crystal, space group, system, method, remark, mean density of states in a window of roughly ±0.4 eV centred on E_F [states/eV per atom]
Sc2GeS, No. 166, "As_S defect, 1 of 7 replaced", DFT-HSE06, -, 0.238
ZrTi5NbN7, No. 8, -, DFT-r2SCAN, -, 0.417
TaNb4VC3, No. 156, "O_C defect (next to 3 Nb and 3 V), 1 of 12 replaced", BEEF-vdW, -, 0.482
Sn3Te4, R-3m, "neutral Ne interstitial, 28-atom cell", MS2, doubtful, 0.495